DFT results

Within r²SCAN, Eu6NbO12 [R-3] is found to have a computed energy gap of 0.00 eV. Y3AsS6 [Cmc21] was studied in HSE06, where its computed energy gap equals 2.47 eV. Within HSE06, SrCu4S3 [Cmcm] is found to have a computed energy gap of 0.89 eV. BaLaAgSe3 [Cmcm] was studied in HSE06, where its computed energy gap equals 2.26 eV.